DFT results

Calculations on a gain peak (mostly the symmetric N-H stretch of NH2 bonded to Hf and Si) in the infrared difference spectrum (after less before, reacting groups only, field normal to the surface, 20 cm-1 line width) of the step N-H* + HfCl4 → N-HfCl3* + HCl on Si(100)-(2×1), with one NH2 and one H on each dimer, and every NH2 on the same side of the row (1.2 nm² cell) with r²SCAN+rVV10 (remark: the product may have lower forms) yield a harmonic wavenumber of 3404 cm-1.
With r2SCAN, we obtain for C on Si's site next to a vacancy of Si in alpha-quartz SiO2 (P3221) (charge -4, C1 symmetry, local vibrational mode: the highest of 2, mainly a stretch of O-C) (remark: its lab check passed, but had no case like this; the structure may be metastable in r2SCAN) a harmonic wavenumber of 1774 cm-1, a harmonic wavenumber (¹³C in place of ¹²C at the defect's C) of 1729 cm-1 and a harmonic wavenumber (¹⁸O in place of ¹⁶O at an O 1.20 Å from the defect's C) of 1740 cm-1.
With PBEsol, we obtain for the band of the antisymmetric N-H stretch of NH2 bonded to Si (one mode per cell) at the reacting site after the step N-H* + MoF6 → N-MoF5* + HF on β-Si3N4(0001) with surface densities of 6.0 nm⁻² for NH2 and 6.0 nm⁻² for NH (1.5 nm² cell) (remark: such values missed their lab check in r2SCAN+rVV10; the product may have lower forms) a harmonic wavenumber of 3503 cm-1.
Calculations on the band of the Si-H stretch of SiH3 bonded to Si (3 modes per cell) at the reacting site after the step SiH2(g) + H* → SiH3* (at a surface Si atom at a step's edge; with very narrow terraces) on (000-1)-oriented 4H-SiC with bilayer surface steps and an adlayer of H (2.6 nm² cell) with PBEsol (remark: the product may have lower forms) yield a harmonic wavenumber (intensity-weighted mean) of 2120 cm-1.
With r2SCAN, we obtain for substitutional carbon on the oxygen site complexed with a hydrogen interstitial defect in o-HfO2 (Pca21, #29) (charge -3, at a 4-fold site of O, C1 symmetry, local vibrational mode: the 2nd highest of 4) a harmonic wavenumber of 1286 cm-1 and a harmonic wavenumber (D in place of the defect's H) of 936 cm-1.
With HSE06 at r²SCAN's lattice, we obtain for substitutional carbon on the aluminum site complexed with substitutional magnesium on the aluminum site in α-Al2O3 (charge 0, C1 symmetry, local vibrational mode: the highest of 3, mainly a stretch of O-C) (remark: its lab check passed, but had no case like this) a harmonic wavenumber of 1515 cm-1.